Ce₅NaS₈ (space group I4̄) | DFT (r2SCAN) | theoretical smallest direct gap 0.81 eV